Simulation summary

Task: estimate the DFT-r2SCAN result for AlMo₂N in P6₃/mmc, #194 ((112̄0) biaxial strain, ε = -1%).
Answer: average DOS within approximately ±0.2 eV of the Fermi level 0.629 states/eV per atom, E_strain 1.209 meV/atom and mean in-plane stress (negative in compression) -2.264 GPa

Task: estimate the PBEsol+DMFT result for Mn₃N₂ in I4/mmm, #139.
Answer: highest long-lived on-site d-electron moment in the paramagnetic (PM) phase 3.714 μ_B and largest equal-time local magnetic moment of any d shell 3.886 μ_B

Q: What does MACE-MPA-0 (machine-learned potential) give for Ca4HfZr3S12 in Pm?
A: The lowest optical phonon frequency at Γ (imaginary shown as negative) is 44.40 cm^-1.

Q: What does DFT-PBEsol give for GaPt₂Fe in P4/mmm, #123?
A: The net magnetic moment μ is 0.78 μB/atom.

Q: What does DFT-HSE06 give for Al₂Mo₂Ti in P4/mbm, #127?
A: The average DOS within approximately ±0.2 eV of the Fermi level is 0.148 states/eV per atom.

Q: What does DFT (LDA) give for B8N2AsP3Sb2 in C2 (remark: doubtful: it includes the strain energy of another functional's geometry)?
A: The heat of formation is -0.16 eV per atom.

Q: What does GAM give for Mg3Cd3S4Se2 in P3m1 (+1.5% biaxial strain in the (0001) plane)?
A: The electron band mass is 0.20 m0.

Q: What does DFT-HSE06 give for Ru₂BaSiP in I4mm, #107 (-3% strain along the [001] axis, no transverse cell relaxation)?
A: The average DOS within approximately ±0.2 eV of the Fermi level is 0.303 states/eV per atom, the E_strain is 4.587 meV/atom and the tension-positive uniaxial stress is -2.518 GPa.